Ga2AlP2As (space group P3m1) was studied in MACE-MPA-0 (machine-learned potential), where its bulk modulus equals 82 GPa.

HfTiC (space group R3m) was studied in PBE (remark: doubtful: it includes the strain energy of another functional's geometry), where its formation energy equals -0.7 eV/atom.

Experimentally, unstrained C (diamond, Fd-3m) has a smallest direct gap of 7.3 eV (Γ25'v to Γ15c). diamond (C) (-0.8% biaxial strain parallel to (001)) was studied in GW (G0W0 from PBE), where its calculated smallest direct gap equals 7.333 eV.

In the lab, Ta (Im-3m) shows a density of 16.4 g/cm³ (near STP) and a = 3.3 Å (bcc, 298 K). Ta (space group Im-3m) was studied in PBEsol, where its density equals 17.02 g/cm³, its mean distance to the nearest neighbour equals 2.841 Å, its lattice constant a equals 3.281 Å and its mean distance from Ta to its 8 nearest neighbours equals 2.841 Å.